Calculations on an In atom (with a share of the trapped electrons; neighbours O at 2.06, 2.14 and 2.16 Å; nearest metal Ga at 2.66 Å; 1.77 Å from the defect) at an O vacancy with one H 2.3 Å away (charge -1; as H on metal; the missing O was bonded to 1 In, 1 Ga and 1 Zn; the metals nearest to the vacant site are Ga at 1.6 Å, In at 1.8 Å, Zn at 2.6 Å, Zn at 2.9 Å and Ga at 3.4 Å) in amorphous In-Ga-Zn oxide (In:Ga:Zn = 2:1:1) with HSE06 on r2SCAN geometries (remark: such values missed their lab check, which had only other elements; a learned potential made the glass; metals trap two of the electrons, and in HSE06 such forms are almost never as stable as charge +1) yield a quadrupole coupling constant C_Q of ¹¹⁵In of -200 MHz and a quadrupole asymmetry parameter η of 0.59.
With HSE06 on r2SCAN geometries, we obtain for an In atom (bonded to 6 O; 2.74 Å from the defect) at an O vacancy holding two H (charge +2; as one H on metal and a hydroxyl; the missing O was bonded to 3 In and 1 Ga; nearest metals In at 2.1 Å, In at 2.2 Å, Ga at 2.4 Å, In at 2.4 Å and Ga at 3.7 Å) in amorphous indium gallium zinc oxide with an atomic ratio of In:Ga:Zn = 3:2:1 (remark: such values missed their lab check, which had only other elements; a learned potential made the glass) a quadrupole coupling constant C_Q of ¹¹⁵In of 180 MHz.
Calculations on an In atom (bonded to 6 O; to 5 O without the defect; 2.58 Å from the defect) at interstitial H (charge +1; as a hydroxyl; nearest metals Ga at 2.4 Å, In at 2.6 Å, In at 2.7 Å, In at 3.0 Å and Ga at 3.1 Å) in amorphous In-Ga oxide (In:Ga = 1:2) with LAK on r2SCAN geometries (remark: such values missed their lab check, which had only other elements; a learned potential made the glass) yield a quadrupole coupling constant C_Q of ¹¹⁵In of 178 MHz.
Calculations on an In atom (bonded to 6 O; 2.90 Å from the defect) at interstitial H (charge +1; as a hydroxyl; nearest metals Ga at 2.5 Å, Zn at 2.6 Å, Zn at 2.8 Å, In at 2.9 Å and In at 2.9 Å) in amorphous indium gallium zinc oxide with an atomic ratio of In:Ga:Zn = 2:3:1 with LAK on r2SCAN geometries (remark: such values missed their lab check, which had only other elements; a learned potential made the glass) yield a quadrupole coupling constant C_Q of ¹¹⁵In of -119 MHz.
Calculations on an In atom (bonded to 4 O at 2.01 to 2.08 Å) in amorphous In-Ga-Zn oxide (In:Ga:Zn = 3:1:1) (defect-free, quenched sample 8) with HSE06 on r2SCAN geometries (remark: such values missed their lab check, which had only other elements; a learned potential made the glass) yield a quadrupole coupling constant C_Q of ¹¹⁵In of -148 MHz.
Calculations on an In atom (bonded to 6 O; to 5 O without the defect; 2.67 Å from the defect) at interstitial H (charge +1; as a hydroxyl; nearest metals Ga at 2.5 Å, In at 2.7 Å, In at 2.7 Å, Ga at 2.8 Å and In at 3.1 Å) in amorphous In-Ga-O with In:Ga = 1:1 with r2SCAN meta-GGA (remark: such values missed their lab check, which had only other elements; a learned potential made the glass) yield a quadrupole coupling constant C_Q of ¹¹⁵In of 302 MHz and a quadrupole asymmetry parameter η of 0.80.
With r2SCAN meta-GGA, we obtain for an In atom (bonded to 5 O at 2.03 to 2.20 Å) in amorphous In2O3 (defect-free, quenched sample 7) (remark: such values missed their lab check, which had only other elements; a learned potential made the glass) a quadrupole coupling constant C_Q of ¹¹⁵In of 262 MHz and a quadrupole asymmetry parameter η of 0.54.
With r2SCAN meta-GGA, we obtain for an In atom (with a share of the trapped electrons; neighbours O at 2.21, 2.22, 2.23, 2.27 and 2.46 Å; nearest metal Ga at 3.02 Å; 5.73 Å from the defect) at an O vacancy holding one H (charge -1; as H on metal; the missing O was bonded to 2 In and 2 Zn; nearest metals Zn at 1.8 Å, Zn at 1.9 Å, In at 2.4 Å, In at 3.1 Å and Zn at 3.5 Å) in amorphous indium gallium zinc oxide with an atomic ratio of In:Ga:Zn = 2:1:3 (remark: such values missed their lab check, which had only other elements; a learned potential made the glass; the structure isn't a minimum in HSE06; it may ionize in a larger cell; metals trap two of the electrons, and in HSE06 such forms are almost never as stable as charge +1) a quadrupole coupling constant C_Q of ¹¹⁵In of 161 MHz and a quadrupole asymmetry parameter η of 0.05.